Computed values

We ran DFT-r2SCAN on ZnPd6Fe2 [Fmmm, no. 69] and found that its per-atom electron population of the occupied Fe(3d) states is 6.4, its occupied Fe 3d band center relative to the Fermi level is -4.05 eV, its per-atom electron population of the occupied Pd(4d) states is 9.4, its occupied Pd 4d band center relative to the Fermi level is -2.98 eV, its per-atom electron population of the occupied Zn(3d) states is 10 and its occupied Zn 3d band center relative to the Fermi level is -7.32 eV.

When NdCuGa3 [I4mm] is calculated with DFT-r2SCAN, the shear modulus of elasticity is 49.6 GPa, the elastic modulus (E) is 126 GPa, the Poisson coefficient is 0.27, the ρ_calc is 7.54 g/cm³, the hydrostatic bulk modulus is 91.1 GPa and the A^U is 0.35.

We ran DFT-r2SCAN on Ca3Ce2PuN6 [C2/m] and found that its 300 K effective density of valence-band states NV is 4.6e+19 per cm³, its splitting between the top valence band and the next same-spin band is 0.00 eV and its energy distance to the opposite-spin VBM is 0.84 eV.

We ran DFT-r2SCAN on ZnY3S2 [Immm, no. 71] and found that its L* (CIELAB colour) is 73, its color coordinate a* is -2, its colour coordinate b* is 6 and its C* (CIELAB color) is 7.